aqueous conversion of [Pb(C3H4N2)(OH)(H2O)2]⁺ (seesaw, singlet, ligand bound by 1 ring N, protonated at ring N) to [Pb(C3H3N2)(H2O)3]⁺ (seesaw, singlet, ligand bound by 1 ring N), balanced by liquid water; ligand, in any protonation state: imidazole
functional: PBE0-D3(BJ)/SMD//B3LYP-D4 with no outer waters
remark: not checked against measurements
standard ΔG at 25 °C: 19.3 kJ mol⁻¹

HN(CH3)2_ads → N(CH3)2_ads + H_ads on aluminum-terminated theta-phase CuAl2(001)
functional: harmonic transition-state theory on r2SCAN+rVV10//rev-vdW-DF2
remark: the same calculation in rev-vdW-DF2 missed its lab check on barriers
log10 of the forward rate constant in s⁻¹ at 200 °C: 5.1
log10 of the forward rate constant in s⁻¹ at 300 °C: 6.5
log10 of the forward rate constant in s⁻¹ at 400 °C: 7.6
common logarithm of the rate constant of the back reaction in s⁻¹ per site, at 300 °C and unit coverages: 5.1
log10 of the reactive sticking coefficient at 300 °C: -0.1

diamond-cubic Ge (Fd-3m), Y on Ge's site, in its lowest form at each charge
functional: hybrid DFT (HSE06)
remark: a charge isn't stable at this strain
formation energy shift for q = +1 at EF = EV under -2% in-plane biaxial strain on (001), energetically preferred orientation: 204 meV
formation energy shift for q = +1 at EF = EV under +2% in-plane biaxial strain on (001), energetically preferred orientation: -38 meV

amorphous InGaZnO4 (cooled at 270 K/ps), In atom (bonded to 6 O at 2.08 to 2.45 Å), defect-free, quenched sample 5
functional: r2SCAN with semicore states
remark: such values missed their lab check, which had only other elements; a learned potential made the glass
nuclear quadrupole interaction constant C_Q(¹¹⁵In): -282 MHz

F on O's site in amorphous In-Ga-Zn oxide (In:Ga:Zn = 3:1:1), at an O site originally bonded to Zn at 2.07 Å, In at 2.12 Å, In at 2.16 Å, In at 2.22 Å, Fermi level at the conduction band minimum, against ½F2 and ½O2
functional: hybrid DFT (HSE06)
remark: a learned potential made the glass; not checked against measurements; one site in one model
formation energy at charge +1: -0.89 eV

Ir (Fm-3m, no. 225), P interstitial, energetically preferred site, P with 6 neighboring Ir
functional: DFT (r2SCAN)
lowest of the three local vibrational mode energies of P (host atoms fixed): 63 meV
second-lowest of the three local vibrational mode energies of P (host atoms fixed): 63 meV
highest vibrational mode energy ħω of P (host atoms fixed): 63 meV

amorphous HfO2 with 6.7 OH per nm², reaction [C4H9O3P]H* + Hf(NMe2)4 → [C4H9O3P]Hf(NMe2)3* + HNMe2 (Hf(NMe2)4 = tetrakis(dimethylamido)hafnium) at a full inhibitor layer of butylphosphonic acid (bound by BuPO3H2 + OH* → PC4H10O3* + H2O; 3.3 per nm²), less one molecule per cell,, 1.19 nm² cell, gas at 10 Pa
functional: transition-state theory on r2SCAN+rVV10
remark: not checked against measurements; from a constrained structure, not a true saddle; one patch of a glass that a learned potential made; the top may be a constrained point on the way into the layer; the true top may be higher; with estimated vibrations
log10(A / s⁻¹) for the reaction from the adsorbed state at 250 °C: 8.6
common logarithm of the forward reaction rate coefficient (per second, from the adsorbed state) at 250 °C: 3.7

gaseous ethoxytrimethylsilane (SiMe3(OEt)), O atom (bonded to C and Si), isolated molecule
functional: PBEsol ΔSCF on r2SCAN+rVV10 geometries
oxygen 1s ionisation energy referred to the vacuum level and calibrated against one measured line: 537.43 eV
O 1s binding energy shift relative to O bonded to 2 H in gas-phase H2O: -2.47 eV